| formula | symmetry | system | method | remark | result |
|---|---|---|---|---|---|
| silicon (Si) | - | complex of a substitutional sulfur atom and a substitutional selenium atom, charge +1, spin 1/2, about C3v symmetry, nucleus: Si with 4 Si at 2.35 to 2.37 Å, 3.79 Å from the atom with the most spin, mean of 6 alike | DD-PBE0 on HSE06 geometries | probably depends on the cell's size; sensitive to the k-mesh | site spin magnetisation (Voronoi-cell integration) 0.009 electrons |
| 4H-SiC | P63mc | Ti on Si's site next to interstitial C, 4H polytype, charge +1, spin 1/2, on the quasi-cubic site of Si, about Cs symmetry, nucleus: Si with 4 C at 1.78 to 1.86 Å, 2.79 Å from the atom with the most spin | DD-PBE0 on HSE06 geometries | this charge is never the stable one | site spin magnetisation (Voronoi-cell integration) 0.045 electrons |
| m-zirconium dioxide | - | complex of a hafnium-on-zirconium substitution and a niobium-on-zirconium substitution, charge -1, spin 1, about C1 symmetry, nucleus: Nb with 7 O at 2.11 to 2.28 Å, part of the defect and with the most spin | DD-PBE0 on HSE06 geometries | - | site spin magnetisation (Voronoi-cell integration) 1.448 electrons |
| zinc-blende GaAs | F-43m | N on As's site next to Sn on Ga's site, charge 0, spin 1/2, about C3v symmetry, nucleus: Ga with 4 As at 2.46 Å, 10.39 Å from the atom with the most spin, mean of 3 alike | DD-PBE0 on HSE06 geometries | a mean over unlike nuclei or directions | site spin magnetisation (Voronoi-cell integration) 0.007 electrons |
| anatase (titania) | - | nickel-on-titanium substitution, charge +2, spin 1, about C2 symmetry, nucleus: Ti with 6 O at 1.81 to 2.16 Å, 2.16 Å from the atom with the most spin, mean of 2 alike | r²SCAN on HSE06 geometries | a lower, rearranged state exists | site spin magnetisation (Voronoi-cell integration) -0.016 electrons |
| cubic yttria | - | complex of a silicon-on-yttrium substitution and hydrogen at an interstitial site, charge +1, spin 1/2, on the Y site with 6 O at a mean 2.28 Å, about C1 symmetry, nucleus: Si with 3 O at 1.66 to 1.67 Å, part of the defect and with the most spin | HSE06 | this charge is never the stable one | site spin magnetisation (Voronoi-cell integration) 0.374 electrons; local s-channel spin population (PAW-sphere projection) 0.094 electrons; PAW-sphere p spin population of the atom 0.134 electrons; d-projected spin magnetization within the atom's PAW sphere 0.025 electrons |
| ordered Hf0.5Zr0.5O2 | #7 | complex of a nitrogen-on-oxygen substitution and a tungsten-on-hafnium substitution, polar orthorhombic phase, Hf and Zr in alternate (001) planes, charge -1, spin 1, on the O site with 2 Hf and 2 Zr at a mean 2.19 Å, about C1 symmetry, nucleus: Hf with 6 O at 2.06 to 2.24 Å and 1 N at 2.19 Å, 3.42 Å from the atom with the most spin | DD-PBE0 on HSE06 geometries | - | site spin magnetisation (Voronoi-cell integration) 0.011 electrons |
| aluminum nitride (AlN) | - | complex of a beryllium-on-aluminum substitution and a vacant aluminum site, charge -1, spin 3/2, about Cs symmetry, nucleus: Al with 4 N at 1.87 to 1.89 Å, 5.02 Å from the atom with the most spin | PBEsol on HSE06 geometries | a state with opposed spins is lower; the ground state is unsure | site spin magnetisation (Voronoi-cell integration) 0.005 electrons |
| germanium (Ge) | - | substitutional gold atom, at the measured lattice, charge -2, spin 1/2, about Cs symmetry, nucleus: Ge with 3 Ge at 2.43 to 2.46 Å and 1 Au at 2.45 Å, with the most spin | PBEsol on HSE06 geometries | not a gapped ground state in this method; sensitive to the k-mesh | site spin magnetisation (Voronoi-cell integration) 0.110 electrons |
| β-silicon nitride | - | complex of a hafnium-on-silicon substitution and a phosphorus-on-silicon substitution, charge 0, spin 1/2, about C1 symmetry, nucleus: Si with 4 N at 1.72 to 1.78 Å, 2.88 Å from the atom with the most spin | HSE06 | this charge is never the stable one | site spin magnetisation (Voronoi-cell integration) 0.146 electrons; local s-channel spin population (PAW-sphere projection) 0.002 electrons; PAW-sphere p spin population of the atom 0.024 electrons; d-projected spin magnetization within the atom's PAW sphere 0.025 electrons |
| hexagonal La2O3 | P-3m1 | N on O's site next to a vacancy of La, charge -3, spin 1/2, on the O site with 6 La at a mean 2.73 Å, about C1 symmetry, nucleus: La with 6 O at 2.37 to 2.78 Å and 1 N at 2.42 Å, 2.42 Å from the atom with the most spin | r²SCAN on HSE06 geometries | - | site spin magnetisation (Voronoi-cell integration) 0.061 electrons |
| monoclinic hafnia | - | complex of a carbon-on-oxygen substitution and a titanium-on-hafnium substitution, charge -1, spin 1/2, on the O site with 4 Hf at a mean 2.20 Å, about C1 symmetry, nucleus: Hf with 6 O at 2.03 to 2.26 Å and 1 C at 2.34 Å, 2.34 Å from the atom with the most spin | r²SCAN on HSE06 geometries | this charge is never the stable one | site spin magnetisation (Voronoi-cell integration) 0.076 electrons |
| θ-Al2O3 | C2/m | Ga on Al's site next to a vacancy of O, charge -1, spin 1/2, on the Al site with 4 O at a mean 1.77 Å and the O site with 3 Al at a mean 1.79 Å, about C1 symmetry, nucleus: Al with 5 O at 1.89 to 2.05 Å, with the most spin | r²SCAN on HSE06 geometries | - | site spin magnetisation (Voronoi-cell integration) 0.286 electrons |
| sinoite (disilicon dinitride oxide) | - | chromium-on-silicon substitution, charge -2, spin 2, about C1 symmetry, nucleus: Si with 1 O at 1.64 Å and 3 N at 1.65 to 1.74 Å, 2.97 Å from the atom with the most spin | PBEsol on HSE06 geometries | - | site spin magnetisation (Voronoi-cell integration) 0.020 electrons |
| zircon-type ZrSiO4 | - | complex of an aluminum-on-silicon substitution and a fluorine-on-oxygen substitution, charge -1, spin 1/2, about Cs symmetry, nucleus: Zr with 7 O at 2.16 to 2.34 Å and 1 F at 2.25 Å, with the most spin | HSE06 | - | site spin magnetisation (Voronoi-cell integration) 0.728 electrons; local s-channel spin population (PAW-sphere projection) 0.065 electrons; PAW-sphere p spin population of the atom -0.004 electrons; d-projected spin magnetization within the atom's PAW sphere 0.585 electrons; N_f↑ − N_f↓ in the atom's PAW sphere 0.001 electrons |
| β-Ga2O3 | C2/m | Be on Ga's site next to Cl on O's site, charge +1, spin 1/2, on the Ga site with 4 O at a mean 1.84 Å and the O site with 3 Ga at a mean 1.91 Å, about C1 symmetry, nucleus: Ga with 4 O at 1.82 to 1.94 Å, 1.94 Å from the atom with the most spin | r²SCAN on HSE06 geometries | - | site spin magnetisation (Voronoi-cell integration) -0.006 electrons |
| rutile stannic oxide | #136 | sulfur-on-oxygen substitution, charge +1, spin 1/2, about C2v symmetry, nucleus: Sn with 6 O at 2.04 to 2.08 Å, 4.85 Å from the atom with the most spin, mean of 4 alike | PBEsol on HSE06 geometries | this charge is never the stable one | site spin magnetisation (Voronoi-cell integration) 0.000 electrons |
| zinc-blende GaP | F-43m | Zn on Ga's site next to a vacancy of P, charge +1, spin 1/2, about C3v symmetry, nucleus: P with 4 Ga at 2.32 to 2.39 Å, 2.32 Å from the atom with the most spin, mean of 3 alike | DD-PBE0 on HSE06 geometries | this charge is never the stable one | site spin magnetisation (Voronoi-cell integration) 0.024 electrons |
| HfSiO4 | I41/amd | B on Si's site next to a vacancy of O, charge +2, spin 1/2, about Cs symmetry, nucleus: Hf with 8 O at 2.10 to 2.26 Å, 4.15 Å from the atom with the most spin, mean of 2 alike | PBEsol on HSE06 geometries | - | site spin magnetisation (Voronoi-cell integration) -0.001 electrons |